DFT results

We ran PBE+D3(BJ) on a nanosheet of GaInSSe (180°-twisted bilayer with Se in the hollow position) (remark: doubtful) and found that its E_vac − E_CBM is 4.68 eV.
We ran rev-vdW-DF2 on a nanosheet of indium monoselenide (InSe) and found that its E_vac − E_CBM is 4.74 eV.
We ran DFT (LDA) on a nanosheet of Bi2SeTe2 (bilayer, parallel stacking, Te over Se) (remark: doubtful) and found that its E_vac − E_CBM is 5.40 eV.
We ran PBE+D3(BJ) on a sheet of PtSSe (two layers, turned 180°, Se over S) (remark: doubtful) and found that its E_vac − E_CBM is 5.40 eV.
When a sheet of ZrSSe (two layers, turned 180°, Se over S) is calculated with DFT-PBE (remark: doubtful), the E_vac − E_CBM is 5.32 eV.
When a nanosheet of GaInS2 is calculated with rev-vdW-DF2 (remark: doubtful), the E_vac − E_CBM is 4.85 eV.
We ran PBE+D3(BJ) on a sheet of Al2SeS (two layers, parallel, Se over Al) (remark: doubtful) and found that its E_vac − E_CBM is 4.14 eV.
We ran vdW-DF-cx on a nanosheet of GaInTe2 (bilayer, 0° twist, Te at the hollow site) (remark: doubtful) and found that its E_vac − E_CBM is 3.87 eV.
When a nanosheet of lead diiodide (PbI2) (parallel bilayer, I-on-I stacking) is calculated with DFT (LDA), the E_vac − E_CBM is 4.03 eV.
When a nanosheet of tungsten dioxide (WO2) (bilayer, 180° twist, O on top of O) is calculated with rev-vdW-DF2, the E_vac − E_CBM is 5.26 eV.
We ran revPBE+D3 on a nanosheet of SnSSe (bilayer, one layer rotated by 180°, Se directly above S) (remark: doubtful) and found that its E_vac − E_CBM is 6.06 eV.
When a nanosheet of tin(IV) sulfide (SnS2) (bilayer, one layer rotated by 180°, S directly above Sn) is calculated with DFT (LDA) (remark: doubtful), the E_vac − E_CBM is 5.51 eV.
We ran hybrid DFT (HSE06) on a sheet of GaSe (two layers, parallel, Se over Se) and found that its E_vac − E_CBM is 3.41 eV.
We ran PBE+D3(BJ) on a nanosheet of bismuth trisulfide (Bi2S3) (parallel-stacked bilayer with S directly above non-interfacial S) and found that its E_vac − E_CBM is 5.30 eV.
We ran DFT (LDA) on a sheet of InTe (two layers, parallel, Te over Te) and found that its E_vac − E_CBM is 4.11 eV.
When a nanosheet of Ga2SeS is calculated with r²SCAN+rVV10 (remark: doubtful), the E_vac − E_CBM is 3.57 eV.
We ran DFT-PBE on a sheet of WSe2 (two layers, parallel, Se over W) (remark: doubtful) and found that its E_vac − E_CBM is 3.56 eV.
We ran DFT (LDA) on a nanosheet of cadmium(II) iodide (CdI2) (parallel bilayer, I-on-I stacking) and found that its E_vac − E_CBM is 3.99 eV.
When a nanosheet of ZnSnTe2 (180°-twisted bilayer with Te in the hollow position) is calculated with PBEsol+D3(BJ) (remark: doubtful), the E_vac − E_CBM is 5.36 eV.
When a nanosheet of WSTe (bilayer, parallel stacking, S over Te) is calculated with PBE+D3(BJ) (remark: doubtful), the E_vac − E_CBM is 3.01 eV.
We ran HSE06@PBE on a sheet of GeBi2Te4 (two layers, parallel, Te over a deeper Te) and found that its E_vac − E_CBM is 4.05 eV.
We ran DFT (LDA) on a nanosheet of GeBrI (bilayer, one layer rotated by 180°, I directly above Br) (remark: doubtful) and found that its E_vac − E_CBM is 4.92 eV.
We ran DFT (LDA) on a nanosheet of tungsten disulphide (WS2) (180°-twisted bilayer with S in the hollow position) and found that its E_vac − E_CBM is 4.09 eV.
We ran r²SCAN+rVV10 on a nanosheet of molybdenum ditelluride (MoTe2) (180°-twisted bilayer with Te in the hollow position) and found that its E_vac − E_CBM is 3.87 eV.